Relaxed structures from a DFT study of Sc on Mg's site next to Ti on Mg's site in MgO (Fm-3m)

They can include metastable forms and reference structures, such as a clean host or a free molecule. Learned potentials proposed many of the starting structures, and made any amorphous part.

A periodic cell (Mg78O80ScTi, net moment 3 μB), relaxed in DD-r2SCAN (33.3% exact exchange):
160
Lattice="4.1658 8.3316 -8.3316 8.3316 8.3316 4.1658 8.3316 -8.3316 4.1658" pbc="T T T"
Mg 4.206 6.246 -6.212
O 6.26 6.246 -6.237
Mg 8.335 6.25 -6.243
Mg 6.241 8.331 -6.247
O 8.334 8.331 -6.242
Mg 8.328 10.411 -6.249
O 8.301 2.112 -4.165
Mg 10.396 2.12 -4.165
O 12.488 2.125 -4.165
Mg 4.164 4.162 -4.157
O 6.243 4.171 -4.162
Mg 8.323 4.173 -4.165
O 10.408 4.176 -4.165
Mg 12.497 4.17 -4.165
O 8.333 6.25 -4.162
Mg 10.414 6.249 -4.165
Mg 6.253 6.251 -4.156
O 6.256 8.332 -4.153
Mg 8.33 8.332 -4.165
O 10.415 8.33 -4.165
O 8.332 10.416 -4.167
Mg 10.414 10.403 -4.167
O 10.424 12.472 -4.167
O 4.166 6.24 -4.148
Mg 6.24 0.004 -2.077
O 8.318 0.003 -2.07
O 2.079 2.081 -2.081
Mg 4.16 2.08 -2.078
O 6.242 2.085 -2.079
Mg 8.323 2.09 -2.082
O 10.41 2.096 -2.072
Mg 12.496 2.077 -2.082
O 14.579 2.082 -2.082
O 4.163 4.163 -2.078
Mg 6.246 4.165 -2.081
O 8.329 4.167 -2.082
Mg 10.416 4.17 -2.079
O 12.497 4.17 -2.079
Mg 14.576 4.163 -2.084
O 6.249 6.248 -2.081
Mg 8.335 6.246 -2.085
O 10.417 6.249 -2.085
Mg 12.497 6.248 -2.084
O 14.577 6.25 -2.086
Mg 6.25 8.334 -2.085
O 8.334 8.332 -2.087
Mg 10.418 8.33 -2.085
O 12.498 8.331 -2.085
Mg 14.573 8.334 -2.089
Mg 8.332 10.417 -2.087
O 10.416 10.412 -2.084
Mg 12.499 10.408 -2.077
O 14.577 10.413 -2.083
Mg 16.658 10.421 -2.084
Mg 10.42 12.477 -2.068
O 12.498 12.487 -2.07
Mg 14.585 12.493 -2.081
Mg 10.41 0.042 -2.047
O 12.495 -0.001 -1.977
O 10.414 -4.166 0.002
Mg 6.246 -2.083 0.003
O 8.33 -2.082 0.001
Mg 10.415 -2.081 0.017
O 2.124 -0.008 0.002
Mg 4.168 0 0.003
O 6.245 -0.001 0.004
Mg 8.324 0.002 0.006
O 10.402 0.003 0.016
Mg 12.498 0.003 0.026
Mg 2.073 2.074 0.002
O 4.166 2.085 0.004
Mg 6.245 2.081 -0.001
O 8.328 2.083 0
Mg 10.415 2.09 0.008
O 12.497 2.092 0.012
Mg 14.578 2.082 0
Mg 4.163 4.163 0
O 6.247 4.166 0
Mg 8.334 4.162 -0.006
O 10.416 4.168 0.001
Mg 12.499 4.165 0
O 14.582 4.167 -0.002
Mg 16.66 4.164 -0.002
O 8.336 6.239 -0.015
Mg 10.423 6.25 -0.008
O 12.5 6.249 -0.002
Mg 14.569 6.25 -0.002
Mg 6.252 6.25 -0.015
O 16.637 6.26 -0.001
Sc 18.83 6.334 0
Ti 20.741 8.245 0.001
Mg 8.336 8.334 -0.025
O 10.423 8.331 -0.011
Mg 12.494 8.333 0.001
O 14.568 8.338 -0.001
Mg 16.611 8.365 0
O 18.597 8.444 0
Mg 10.412 10.41 0.003
O 12.493 10.415 0.004
Mg 14.568 10.426 0.002
Mg 8.373 6.246 2.048
O 8.331 8.331 1.978
O 4.168 -4.163 2.083
Mg 6.25 -4.161 2.08
O 8.331 -4.161 2.08
Mg 10.411 -4.169 2.087
O 6.249 -2.082 2.084
Mg 8.329 -2.084 2.084
O 10.412 -2.084 2.087
Mg 12.497 -2.087 2.087
Mg 6.246 -0.002 2.085
O 8.327 -0.002 2.085
Mg 10.41 0.001 2.086
O 12.495 0 2.086
O 6.248 2.079 2.082
Mg 8.333 2.077 2.078
O 10.415 2.081 2.084
Mg 12.5 2.086 2.084
O 14.583 2.087 2.08
Mg 6.253 4.144 2.068
O 4.17 4.171 2.085
O 8.334 4.155 2.071
Mg 10.422 4.161 2.083
O 12.502 4.167 2.082
Mg 14.58 4.167 2.08
O 16.67 4.175 2.078
O 10.428 6.245 2.074
Mg 12.5 6.25 2.081
O 6.254 6.255 2.058
O 14.577 6.251 2.083
Mg 16.641 6.255 2.097
O 18.751 6.256 2.108
Mg 10.407 8.331 2.085
O 12.499 8.331 2.082
O 14.573 0.003 4.15
O 10.416 -4.164 4.168
O 8.331 -2.082 4.165
Mg 10.411 -2.084 4.163
O 12.497 -2.084 4.165
Mg 8.331 -0.003 4.165
O 10.413 -0.003 4.163
Mg 12.495 0.001 4.159
O 8.336 2.071 4.165
Mg 10.425 2.074 4.165
O 12.504 2.079 4.163
Mg 14.584 2.09 4.156
O 16.664 2.093 4.153
Mg 8.364 4.115 4.166
O 10.443 4.138 4.166
Mg 12.506 4.159 4.166
O 14.583 4.169 4.161
Mg 16.664 4.166 4.167
O 8.443 6.101 4.167
Mg 10.45 6.231 4.167
O 12.507 6.243 4.167
Mg 12.476 -2.078 6.234
O 12.486 0.002 6.235
Mg 14.578 0.042 6.213
O 14.577 2.096 6.238
Mg 16.662 2.077 6.25

A periodic cell (Mg78O80ScTi, charge +2, net moment 1 μB), relaxed in r2SCAN:
160
Lattice="4.2038 8.4076 -8.4076 8.4076 8.4076 4.2038 8.4076 -8.4076 4.2038" pbc="T T T"
Mg 4.2 6.27 -6.265
O 6.3 6.313 -6.306
Mg 8.418 6.302 -6.294
O 8.408 8.408 -6.304
Mg 8.418 10.513 -6.294
Mg 6.341 8.408 -6.249
Sc 12.604 0 -4.196
O 8.407 2.099 -4.204
Mg 10.469 2.137 -4.201
O 2.102 4.193 -4.193
Mg 4.206 4.2 -4.198
O 6.302 4.202 -4.201
Mg 8.401 4.209 -4.203
O 10.513 4.203 -4.206
Mg 12.609 4.229 -4.202
O 4.202 6.305 -4.201
Mg 6.307 6.301 -4.193
O 8.406 6.306 -4.204
Mg 10.51 6.308 -4.207
O 6.302 8.408 -4.199
Mg 8.415 8.408 -4.197
O 10.51 8.408 -4.206
O 8.406 10.509 -4.204
Mg 10.51 10.507 -4.207
O 10.513 12.613 -4.206
Mg 12.609 12.586 -4.202
Mg 6.33 0 -2.1
O 8.411 0 -2.105
Mg 10.474 0 -2.064
O 12.615 0 -2.11
O 2.092 2.007 -2.092
Mg 4.247 2.124 -2.102
O 6.306 2.097 -2.101
Mg 8.405 2.106 -2.099
O 10.517 2.098 -2.107
Mg 12.608 2.138 -2.061
O 14.707 2.095 -2.103
O 4.191 4.192 -2.099
Mg 6.31 4.207 -2.101
O 8.411 4.204 -2.102
Mg 10.506 4.207 -2.105
O 12.61 4.204 -2.103
Mg 14.715 4.215 -2.092
O 6.304 6.304 -2.1
Mg 8.404 6.303 -2.11
O 10.51 6.31 -2.102
Mg 12.615 6.309 -2.107
O 14.71 6.305 -2.101
Mg 16.804 6.302 -2.106
O 8.411 8.408 -2.102
Mg 10.512 8.408 -2.129
O 12.606 8.408 -2.1
Mg 14.712 8.408 -2.108
O 16.81 8.408 -2.099
Mg 8.404 10.512 -2.11
O 10.51 10.505 -2.102
Mg 12.615 10.507 -2.107
O 14.71 10.51 -2.101
Mg 16.804 10.513 -2.106
Mg 10.506 12.609 -2.105
O 12.61 12.611 -2.103
Mg 14.715 12.601 -2.092
Mg 6.315 -2.104 0.005
O 8.411 -2.103 -0.001
Mg 10.506 -2.101 0.007
O 2.117 0 0.005
Mg 4.246 0 0.026
O 6.307 0 -0.004
Mg 8.406 0 0.009
O 10.513 0 -0.001
Mg 12.608 0 0.027
O 4.2 2.096 -0.005
Mg 6.315 2.104 0.005
O 8.411 2.103 -0.001
Mg 10.506 2.101 0.007
O 12.609 2.102 0.003
Mg 14.715 2.106 0.011
Mg 2.139 2.152 0.043
Mg 4.211 4.212 0.003
O 6.307 4.205 0.001
Mg 8.405 4.195 -0.009
O 10.51 4.215 0.011
Mg 12.613 4.208 0.005
O 14.709 4.206 0.003
Mg 16.809 4.198 0.001
Mg 6.295 6.302 -0.011
O 8.414 6.312 0.004
Mg 10.512 6.284 -0.043
O 12.602 6.312 0.01
Mg 14.715 6.304 -0.003
O 16.814 6.308 0
Mg 18.877 6.27 0.002
Mg 8.383 8.408 -0.042
O 10.508 8.408 0.02
Mg 12.636 8.408 -0.025
O 14.709 8.408 0.005
Mg 16.792 8.408 -0.001
O 18.926 8.408 -0.003
Mg 10.512 10.531 -0.043
O 12.602 10.503 0.01
Mg 14.715 10.511 -0.003
O 4.201 -4.202 2.101
Mg 6.297 -4.193 2.099
O 8.418 -4.213 2.103
Mg 10.511 -4.169 2.101
O 6.307 -2.103 2.1
Mg 8.407 -2.094 2.102
O 10.509 -2.101 2.103
Mg 12.61 -2.1 2.105
Mg 6.314 0 2.109
O 8.408 0 2.101
Mg 10.506 0 2.105
O 12.61 0 2.105
Mg 14.707 0 2.099
O 6.307 2.103 2.1
Mg 8.407 2.095 2.102
O 10.509 2.101 2.103
Mg 12.61 2.1 2.105
O 14.712 2.104 2.104
Mg 6.297 4.193 2.099
O 8.418 4.213 2.103
Mg 10.511 4.169 2.101
O 12.599 4.216 2.105
Mg 14.718 4.201 2.103
O 16.818 4.204 2.102
O 6.307 6.313 2.106
Mg 8.365 6.255 2.064
Mg 12.655 6.284 2.102
O 14.714 6.311 2.103
Mg 16.812 6.302 2.105
O 18.925 6.309 2.097
O 10.5 6.4 2.112
O 8.403 8.408 2.087
Ti 10.522 8.408 2.09
O 12.592 8.408 2.104
O 8.417 -6.316 4.194
O 10.506 -4.213 4.195
O 8.408 -2.102 4.203
Mg 10.509 -2.094 4.204
O 12.609 -2.103 4.205
Mg 8.41 0 4.2
O 10.508 0 4.205
Mg 12.599 0 4.195
O 14.712 0 4.203
O 8.408 2.102 4.203
Mg 10.509 2.095 4.204
O 12.609 2.103 4.205
Mg 14.702 2.106 4.192
O 16.821 2.096 4.208
O 10.506 4.213 4.195
Mg 12.619 4.195 4.207
O 14.715 4.203 4.205
Mg 16.813 4.213 4.195
O 8.417 6.316 4.194
Mg 10.546 6.255 4.247
O 12.607 6.312 4.199
O 12.608 -4.205 6.305
Mg 14.657 0 6.268
O 14.715 2.095 6.31
Mg 16.773 2.152 6.268

A periodic cell (Mg78O80ScTi, charge +1, net moment 2 μB), relaxed in r2SCAN:
160
Lattice="4.2038 8.4076 -8.4076 8.4076 8.4076 4.2038 8.4076 -8.4076 4.2038" pbc="T T T"
O 8.405 4.203 -6.304
Mg 4.204 6.282 -6.276
O 6.303 6.303 -6.302
Mg 8.415 6.302 -6.295
Mg 6.339 8.408 -6.257
O 8.419 8.408 -6.291
Mg 8.415 10.513 -6.295
O 8.406 2.099 -4.204
Mg 10.48 2.125 -4.205
Mg 4.203 4.201 -4.198
O 6.302 4.2 -4.201
Mg 8.403 4.206 -4.202
O 10.512 4.202 -4.204
Mg 12.61 4.228 -4.202
O 4.203 6.306 -4.203
Mg 6.307 6.3 -4.195
O 8.407 6.304 -4.202
Mg 10.51 6.308 -4.202
O 12.611 6.308 -4.202
O 6.304 8.408 -4.199
Mg 8.415 8.408 -4.195
O 10.512 8.408 -4.2
Mg 12.612 8.408 -4.202
O 8.407 10.512 -4.202
Mg 10.51 10.508 -4.202
O 12.611 10.507 -4.202
O 10.512 12.613 -4.204
Mg 12.61 12.587 -4.202
Mg 6.315 0 -2.099
O 8.41 0 -2.105
Mg 10.493 0 -2.087
O 12.617 0 -2.105
O 2.092 2.119 -2.092
Mg 4.219 2.112 -2.102
O 6.306 2.101 -2.1
Mg 8.404 2.102 -2.101
O 10.516 2.098 -2.109
Mg 12.611 2.126 -2.073
O 14.711 2.105 -2.098
O 4.201 4.203 -2.099
Mg 6.306 4.203 -2.102
O 8.408 4.2 -2.104
Mg 10.507 4.206 -2.102
O 12.611 4.204 -2.102
Mg 14.714 4.215 -2.092
O 16.813 4.204 -2.1
O 6.304 6.304 -2.103
Mg 8.406 6.301 -2.107
O 10.508 6.305 -2.102
Mg 12.611 6.31 -2.1
O 14.71 6.308 -2.098
Mg 16.806 6.303 -2.104
O 8.404 8.408 -2.107
Mg 10.51 8.408 -2.111
O 12.608 8.408 -2.097
Mg 14.707 8.408 -2.101
O 16.808 8.408 -2.101
Mg 8.406 10.514 -2.107
O 10.508 10.51 -2.102
Mg 12.611 10.505 -2.1
O 14.71 10.508 -2.098
Mg 16.806 10.512 -2.104
Mg 10.507 12.61 -2.102
O 12.611 12.611 -2.102
Mg 14.714 12.6 -2.092
O 10.508 -4.202 0
Mg 6.311 -2.104 0.002
O 8.409 -2.1 -0.002
Mg 10.507 -2.1 0.002
Mg 4.244 0 0.024
O 6.312 0 0.004
Mg 8.407 0 0.004
O 10.511 0 -0.003
Mg 12.608 0 0.015
O 4.206 2.105 0.002
Mg 6.311 2.104 0.002
O 8.409 2.1 -0.002
Mg 10.507 2.101 0.002
O 12.61 2.101 0.001
Mg 14.714 2.108 0.008
Mg 2.139 2.156 0.026
Mg 4.211 4.214 0.002
O 6.306 4.204 0
Mg 8.406 4.193 -0.009
O 10.508 4.202 0
Mg 12.61 4.207 0.005
O 14.71 4.207 0.003
Mg 16.81 4.202 0.002
Mg 6.297 6.302 -0.01
O 8.407 6.302 -0.003
Mg 10.511 6.295 -0.016
O 12.604 6.31 0.007
Mg 14.711 6.308 0.002
O 16.813 6.309 0
Mg 18.888 6.283 -0.001
Mg 8.385 8.408 -0.041
O 10.492 8.408 -0.011
Mg 12.609 8.408 0.002
O 14.708 8.408 0.005
Mg 16.798 8.408 0
O 18.919 8.408 -0.007
Mg 10.511 10.52 -0.016
O 12.604 10.506 0.007
Mg 14.711 10.507 0.002
O 2.165 0 0.077
O 8.331 8.408 2.038
Mg 6.298 -4.194 2.1
O 8.406 -4.197 2.101
Mg 10.511 -4.183 2.101
O 6.306 -2.102 2.103
Mg 8.406 -2.095 2.102
O 10.508 -2.099 2.102
Mg 12.609 -2.101 2.103
Mg 6.313 0 2.111
O 8.408 0 2.103
Mg 10.506 0 2.103
O 12.607 0 2.1
Mg 14.706 0 2.097
O 6.306 2.102 2.103
Mg 8.406 2.096 2.102
O 10.508 2.1 2.102
Mg 12.609 2.101 2.103
O 14.711 2.104 2.101
Mg 6.298 4.194 2.1
O 8.406 4.197 2.101
Mg 10.511 4.183 2.101
O 12.608 4.204 2.104
Mg 14.714 4.204 2.102
O 16.816 4.208 2.1
O 6.302 6.304 2.103
Mg 8.382 6.252 2.064
O 10.499 6.288 2.112
Mg 12.627 6.296 2.102
O 14.713 6.307 2.104
Mg 16.812 6.306 2.103
O 18.924 6.31 2.094
Ti 10.468 8.408 2.144
O 12.622 8.408 2.12
O 8.418 -6.301 4.194
O 10.509 -4.197 4.207
Mg 10.508 -2.095 4.206
O 12.609 -2.101 4.205
O 10.507 0 4.205
Mg 12.6 0 4.195
O 14.699 0 4.191
Mg 10.508 2.095 4.206
O 12.609 2.101 4.205
Mg 14.705 2.105 4.194
O 16.814 2.106 4.2
O 10.509 4.197 4.207
Mg 12.618 4.194 4.206
O 14.714 4.204 4.204
Mg 16.814 4.215 4.194
O 8.418 6.301 4.194
Mg 10.547 6.252 4.23
O 12.614 6.302 4.206
Sc 8.46 8.408 4.151
Mg 14.664 0 6.271
O 14.71 2.104 6.307
Mg 16.79 2.156 6.267

A periodic cell (Mg78O80ScTi, net moment 3 μB), relaxed in r2SCAN:
160
Lattice="4.2038 8.4076 -8.4076 8.4076 8.4076 4.2038 8.4076 -8.4076 4.2038" pbc="T T T"
Mg 4.239 6.303 -6.27
O 6.316 6.303 -6.294
Mg 8.41 6.306 -6.301
Mg 6.3 8.406 -6.305
O 8.41 8.407 -6.3
Mg 8.404 10.507 -6.306
O 8.379 2.129 -4.203
Mg 10.494 2.136 -4.203
O 12.602 2.137 -4.202
Mg 4.202 4.201 -4.195
O 6.3 4.209 -4.2
Mg 8.4 4.21 -4.202
O 10.504 4.213 -4.203
Mg 12.611 4.208 -4.203
O 4.205 6.299 -4.187
Mg 6.31 6.308 -4.194
O 8.409 6.307 -4.2
Mg 10.509 6.306 -4.203
O 6.312 8.408 -4.193
Mg 8.406 8.408 -4.203
O 10.51 8.407 -4.203
O 8.409 10.512 -4.205
Mg 10.509 10.5 -4.205
O 10.521 12.592 -4.204
Mg 6.297 0.003 -2.096
O 8.395 0.003 -2.09
Mg 10.505 0.037 -2.067
O 2.098 2.099 -2.099
Mg 4.198 2.099 -2.096
O 6.299 2.103 -2.098
Mg 8.4 2.108 -2.1
O 10.505 2.114 -2.091
Mg 12.609 2.098 -2.102
O 14.712 2.101 -2.101
O 4.201 4.201 -2.097
Mg 6.303 4.203 -2.1
O 8.406 4.205 -2.101
Mg 10.511 4.207 -2.098
O 12.611 4.207 -2.099
Mg 14.71 4.202 -2.103
O 6.306 6.305 -2.101
Mg 8.411 6.304 -2.104
O 10.512 6.306 -2.104
Mg 12.612 6.305 -2.103
O 14.711 6.307 -2.105
Mg 6.307 8.411 -2.104
O 8.41 8.409 -2.106
Mg 10.512 8.407 -2.104
O 12.612 8.407 -2.104
Mg 14.707 8.41 -2.108
Mg 8.408 10.513 -2.106
O 10.511 10.508 -2.103
Mg 12.612 10.504 -2.096
O 14.71 10.508 -2.102
Mg 16.811 10.515 -2.103
Mg 10.514 12.596 -2.089
O 12.612 12.601 -2.089
Mg 14.718 12.607 -2.1
O 12.612 0.002 -2.009
O 10.509 -4.205 0.004
Mg 6.303 -2.102 0.003
O 8.405 -2.101 0.003
Mg 10.509 -2.1 0.019
O 2.136 -0.009 0.002
Mg 4.206 0 0.003
O 6.302 0 0.004
Mg 8.401 0.002 0.006
O 10.499 0.004 0.015
Mg 12.612 0.003 0.023
Mg 2.09 2.091 0.002
O 4.203 2.103 0.004
Mg 6.302 2.101 -0.001
O 8.404 2.102 0
Mg 10.51 2.108 0.008
O 12.612 2.11 0.01
Mg 14.712 2.102 0
Mg 4.2 4.201 0
O 6.304 4.203 -0.002
Mg 8.409 4.2 -0.005
O 10.512 4.205 0.001
Mg 12.613 4.203 0
O 14.716 4.206 -0.002
Mg 16.816 4.206 -0.002
Mg 6.308 6.307 -0.017
O 8.413 6.298 -0.014
Mg 10.517 6.306 -0.007
O 12.614 6.306 -0.002
Mg 14.704 6.306 -0.002
O 16.795 6.318 -0.001
Sc 19.015 6.405 0
Ti 20.926 8.316 0.001
Mg 8.412 8.41 -0.023
O 10.517 8.407 -0.009
Mg 12.608 8.409 0.001
O 14.701 8.413 0
Mg 16.763 8.44 0
O 18.769 8.517 0
Mg 10.507 10.506 0.004
O 12.607 10.509 0.004
Mg 14.702 10.521 0.002
O 8.409 8.409 2.01
O 4.206 -4.202 2.103
Mg 6.306 -4.2 2.1
O 8.407 -4.2 2.1
Mg 10.506 -4.208 2.107
O 6.305 -2.101 2.103
Mg 8.405 -2.102 2.103
O 10.507 -2.103 2.106
Mg 12.61 -2.105 2.106
Mg 6.303 -0.001 2.104
O 8.404 -0.001 2.104
Mg 10.506 0.001 2.105
O 12.61 0 2.104
O 6.305 2.099 2.102
Mg 8.409 2.096 2.097
O 10.51 2.1 2.103
Mg 12.614 2.105 2.102
O 14.716 2.106 2.099
O 4.208 4.209 2.104
Mg 6.309 4.188 2.089
O 8.41 4.193 2.09
Mg 10.517 4.199 2.101
O 12.616 4.205 2.101
Mg 14.714 4.206 2.099
O 16.821 4.212 2.097
O 6.309 6.309 2.064
Mg 8.444 6.302 2.068
O 10.521 6.302 2.093
Mg 12.614 6.306 2.1
O 14.711 6.308 2.102
Mg 16.799 6.311 2.114
O 18.919 6.31 2.14
Mg 10.504 8.406 2.105
O 12.612 8.407 2.102
O 10.51 -4.203 4.206
O 8.407 -2.101 4.204
Mg 10.507 -2.103 4.201
O 12.61 -2.103 4.201
Mg 8.407 -0.003 4.203
O 10.508 -0.002 4.201
Mg 12.609 0.001 4.197
O 14.707 0.004 4.188
O 8.412 2.091 4.203
Mg 10.52 2.094 4.203
O 12.617 2.099 4.201
Mg 14.717 2.109 4.195
O 16.816 2.111 4.192
Mg 8.439 4.153 4.204
O 10.536 4.177 4.204
Mg 12.619 4.198 4.203
O 14.716 4.207 4.2
Mg 16.816 4.204 4.205
O 8.516 6.159 4.204
Mg 10.543 6.291 4.205
O 12.62 6.3 4.205
Mg 12.595 -2.098 6.292
O 12.601 0.002 6.293
Mg 14.71 0.037 6.272
O 14.71 2.114 6.296
Mg 16.813 2.097 6.308
